DFT results

(11$\bar{2}$0) NiCoSi$_{4}$ surface (space group R$\bar{3}$m), film 7.5 angstroms in thickness by DFT-r2SCAN => electronic density of states near the Fermi level (within about 0.2 eV) 0.352 states/eV per atom
La4Y2O9 (space group C2/m) by WC => formation energy -3.6 eV/atom
Co$_{3}$Ta, slab cut parallel to the (0001) plane, ≈10-Å-thick layer by DFT-PBEsol => a-axis lattice constant 5.089 angstrom, average nearest-neighbor distance 2.483 angstrom, thickness d from the bottommost to the topmost atom 8.240 angstrom
Zr$_{2}$Hf$_{2}$N$_{3}$ (space group R3m) by DFT-PBEsol (remark: doubtful) => electronic density of states near the Fermi level (within about 0.4 eV) 0.435 states/eV per atom
alpha-NaS (space group P$\bar{6}$2m), chlorine replacing sulfur (site 2 of 2), x_Cl = 8.33% by DFT-PBE (remark: doubtful) => calculated widest gap in the density of states around E$_{F}$ 0.871 eV
(100) ordered Hg$_{0.8}$Zn$_{0.2}$Te surface (space group I$\bar{4}$m2), film 9.3 angstroms in thickness by DFT-PBE => electron affinity (EA) 4.3 eV
InTlP$_{2}$S$_{7}$ (space group C2) by SevenNet-0 (machine-learned potential) => formation energy -0.4 eV/atom
MoP$_{4}$ (space group C2/c) by DFT-PBE (remark: doubtful: it includes the strain energy of another functional's geometry) => formation energy -0.3 eV/atom
SiO$_{2}$ (space group I$\bar{4}$) by MACE-MPA-0 (machine-learned potential) (remark: doubtful) => formation energy -3.0 eV/atom [measured: SiO2 (alpha quartz, P3121): formation enthalpy = -910.94 kJ/mol]
(11$\bar{2}$0) ordered Hg$_{0.25}$Zn$_{0.75}$S surface (space group P3m1), film 7.7 angstroms in thickness by PBE+D3(BJ) => VBM depth below vacuum 6.0 eV
TiSi$_{2}$O$_{6}$ (space group C222), antimony replacing silicon, x_Sb = 25% by RPBE => highest spin moment of any atom 0.108 μ_B
ordered Sc$_{0.75}$Al$_{0.25}$N (space group C2/m) by SevenNet-l3i5 (machine-learned potential) => formation energy -1.7 eV/atom